Calculated properties

Si0.5Ge0.5(100)-(2×1), with one F on each dimer atom, etch step (*Ge)2(*GeF)SiF + H(g) → (*Ge)(*GeF)SiHF + *Ge• (H• breaking the Si-Ge back bond, from the Si side), at a site with one Si that starts bonded to F at 1.59, Ge at 2.38, Ge at 2.38 and Ge at 2.46 Å, whose 2.38 Å bond breaks, 1.22 nm² cell by HSE06-D3(BJ)//r2SCAN+rVV10 (remark: its k-points omit Γ, so the gap may be too wide; one random arrangement of the alloy) => theoretical E<sub>gap</sub> (thin slab, incl. surface states, before reaction) 1.83 eV, energy of the highest occupied state of the initial slab, referenced to vacuum -7.37 eV, lowest unoccupied level of the slab relative to the vacuum level before reaction -5.54 eV, theoretical energy gap E<sub>g</sub> of the thin slab with its surface states after reaction, before product desorption 0.84 eV
amorphous In-Ga-Zn oxide (In:Ga:Zn = 1:3:6), O atom (of a hydroxyl; neighbours Zn at 1.92 Å (which has 4 O), Zn at 2.05 Å (3 O); H at 0.982 Å; 0.98 Å from the defect) at interstitial H (charge -1; as a hydroxyl; nearest metals Zn at 2.5 Å, Zn at 2.5 Å, Zn at 2.6 Å, Zn at 2.8 Å and Zn at 3.0 Å) by HSE06 ΔSCF on r2SCAN geometries (remark: a learned potential made the glass; it may ionize in a larger cell; metals trap two of the electrons, and in HSE06 such forms are almost never as stable as charge +1; without the cell's charged background, about 0.2 eV higher per unit of positive charge) => O 1s core-level shift (CLS) from the mean O binding energy in the pristine film -0.16 eV